[optB88-vdW on rev-vdW-DF2 geometries] clean Co(0001), ordered monolayer of the carboxylic acid C7H6O2 (R-COOH → RCOO* + ½ H2, R = phenyl), 3.81 molecules per square nanometre, with 2 in the computational cell (remark: not checked against measurements; uncertain by about 0.2 μB): FM slab spin moment difference, coated minus uncoated = -0.1 μB per molecule